Crystal	System	Functional	Remark	Result
hydroxylated monoclinic HfO2(-111), with 2.3 terminal OH and 2.3 bridging OH per nm²	N atom (bonded to 2 C and Si; one of 2 alike) of intact adsorbed SiH(NMe2)3, coverage 0.76 per nm²	r2SCAN+rVV10	-	shortest N-C bond distance 1.45 angstrom; maximum N–C bond length 1.46 angstrom; length of the N–Si bond 1.71 angstrom; z coordinate relative to the highest non-hydrogen atom of the slab without adsorbate 2.5 angstrom
α-quartz SiO₂(0001) with a geminal silanol surface concentration of 9.7 × 10¹⁴ cm⁻²	N atom (in C8H26N4Sn; bonded to 2 C and Sn; one of 2 alike) of reacted Sn(NMe2)4 (turned into C8H26N4Sn (with H2 from the slab, on O)), coverage 0.70 per nm²	r2SCAN+rVV10	other products may be lower	shortest N-C bond distance 1.44 angstrom; maximum N–C bond length 1.45 angstrom; length of the N–Sn bond 2.01 angstrom; z coordinate relative to the highest non-hydrogen atom of the slab without adsorbate 3.0 angstrom